First-principles data

MgAlInSiO6 (R3)
functional: MACE-MPA-0 (machine-learned potential)
ΔE_f: -2.61 eV atom⁻¹